Computed values

formula & space group & system & functional & remark & result \\
\hline
corundum-type Ti2O3 & R-3c & v_{O}^{×}, calculated in a cell of 40 atoms & GFN1-xTB (tight binding) & - & density of states within about 0.4 eV of the Fermi energy 1.449 states/eV per atom \\
monoclinic W2CrMoO12 & Cm & - & LDA+U & doubtful: it includes the strain energy of another functional's geometry & ΔH_mix relative to WMoO6 (Pm) and WCrO6 (Pm) 3.945 meV per atom \\
CsRbAs2O4 & Pmc21 & - & PBE+D3(BJ) & - & calculated electronic band gap 3.59 eV \\
InAlBi2 & R-3m & (11-20) surface, 4.3 Å film & PBE & - & ⟨dNN⟩ 2.834 Å; film thickness t from the outermost nuclear positions 3.474 Å; minimum distance between any two atoms 2.831 Å \\
(11-20)-oriented trigonal Li3LaCSe surface & P3m1 & film thickness 10.1 Å & PBE & - & E_vac − E_CBM 1.93 eV \\
PtNiTe2 & R3m & neutral Ni-on-Pt antisite, under +1.5% of biaxial strain in the (0001) plane, 28-atom cell & rev-vdW-DF2 & - & average outward displacement of the defect's nearest neighbors -0.103 Å; maximum host-atom displacement 0.158 Å \\
cubic RbCdCl3 & Pm-3m & - & HSE06@PBE & - & calculated electronic band gap 2.98 eV \\
(100)-oriented tetragonal RuNiAl3 surface & I4mm & film thickness 7.6 Å & r2SCAN & - & calculated electronic band gap 0.00 eV \\